transition-state theory on rev-vdW-DF2//r2SCAN+rVV10 (no better than guessing on published processes) predicts that the initial uptake of tricarbonyl(2,3-dimethylbutadiene)ruthenium after the inhibitor ethanol (100 Pa; a layer with a one-molecule gap in each cell wherever it stays) on pristine TiN(100) compared to amorphous Si3N4 bearing NH2 (4.3 nm⁻²) and NH (4.3 nm⁻²) (precursor pressure at the surface 10 Pa) (remark: this method missed its lab check on sticking probabilities; first steps on ideal surfaces, not a film's selectivity; one patch of a glass that a learned potential made; the slab has a lower form; this approach missed its lab check on selectivity; uptake on Si3N4 is rough; uptake on TiN(100) may be too low) has a log10 of the uptake rate on TiN(100) over that on Si3N4 (150 °C) of -9.2.